Computed values

## ordered Li3AcAs1.5P0.5 (Cm)
HSE06 results
compression modulus: 53 GPa